First-principles data

Task: estimate the r2SCAN on HSE06 geometries result for a Mg substitutional on Ga neighboring an In substitutional on Ga in wurtzite GaN (charge 0, spin 1/2, about C1 symmetry, nucleus: Ga with 4 N at 1.91 to 1.96 Å, 1.91 Å from the atom with the most spin, the 2nd highest in isotropic coupling's size of 3 such) (remark: may not be the lowest state of this charge; the cell is far too small for this state; sensitive to the k-mesh).
Answer: e²qQ/h for ⁶⁹Ga -12.2 MHz and spin-up minus spin-down electron count in the atom's Voronoi cell -0.001 electrons